Calculated properties

According to r2SCAN, a neutral vacant Sc site in Co$_{15}$Hf$_{8}$Sc$_{9}$ (space group Fm$\bar{3}$m) has a change of the net moment by a vacancy of -2.31 μB.

At the r2SCAN level, a neutral Ca vacancy in Ca4Mg3Ag2Cd3As8 (space group P3m1) shows a change of the net moment by a vacancy of 0.00 μB.